Calculated properties

Within r2SCAN, tetragonal C2 Ta1 Zr1 in P4/mmm, no. 123 is found to have a DOS within ~0.2 eV of EF of 0.269 states/eV per atom and a mean Fermi velocity ⟨vF⟩ of 8.005 10⁵ m/s. A sheet of WVS2Te2 was studied in LDA, where its DOS within ~0.2 eV of EF equals 0.628 states/eV per atom and its maximum spin magnetic moment on a single atom equals 0.003 μB. Within PBE, hexagonal molybdenum monocarbide in P63mc, no. 186 is found to have a DOS within ~0.2 eV of EF of 0.414 states/eV per atom. rhombohedral Al3 As1 S3 in R3m, no. 160 was studied in revPBE, where its DOS within ~0.2 eV of EF equals 0.434 states/eV per atom. Within SCAN, Mo in Im-3m is found to have a DOS within ~0.2 eV of EF of 0.558 states/eV per atom and a mean Fermi velocity ⟨vF⟩ of 8.482 10⁵ m/s. rhombohedral Bi3 In1 Te3 in R3m, no. 160 (+2% biaxial strain in the (0001) plane) was studied in PBE+D3(BJ) (remark: doubtful: the average over energy may be far from the value at the Fermi level itself, and can even change the other way), where its DOS within ~0.2 eV of EF equals 0.527 states/eV per atom. Within LDA, TaTiSi2 in R-3m is found to have a DOS within ~0.2 eV of EF of 0.600 states/eV per atom and a mean Fermi velocity ⟨vF⟩ of 4.041 10⁵ m/s. trigonal Mo1 Re1 S3 Te1 in P3m1, no. 156 was studied in vdW-DF-cx, where its DOS within ~0.2 eV of EF equals 0.359 states/eV per atom. A15 Cr3Ge (-1% biaxial strain in the (001) plane) was studied in PBE, where its DOS within ~0.2 eV of EF equals 0.769 states/eV per atom, its ΔE vs. the undeformed cell equals 4.256 meV per atom and its average in-plane normal stress (+ tensile, − compressive) equals -5.085 GPa. Within PW91, hexagonal Be5 Zr1 in P6/mmm, no. 191 is found to have a DOS within ~0.2 eV of EF of 0.256 states/eV per atom. Within LDA, monoclinic Ni1 Pd3 Ru2 Si3 in Pm, no. 6 is found to have a DOS within ~0.2 eV of EF of 0.588 states/eV per atom. rhombohedral ordered Hf0.6Zr0.4C in R-3m, no. 166 (+1% uniaxial strain along [0001]) was studied in SCAN, where its DOS within ~0.2 eV of EF equals 0.129 states/eV per atom.